Calculated properties

LAK on r2SCAN geometries run on a-InGaZnO4, In atom (neighbours O at 2.05, 2.09, 2.36 and 2.43 Å; H at 1.69 Å; nearest metal Ga at 3.12 Å; 1.69 Å from the defect) at an O vacancy holding two H (charge 0; as two H on metals; the missing O was bonded to 2 In and 1 Ga; nearest metals In at 2.0 Å, Ga at 2.0 Å, In at 2.9 Å, Ga at 3.6 Å and Ga at 3.9 Å) (remark: such values missed their lab check, which had only other elements; a learned potential made the glass; includes a lasting rearrangement of the glass) finished: C_Q (e²qQ/h) of ¹¹⁵In = -561 MHz, electric field gradient asymmetry parameter = 0.53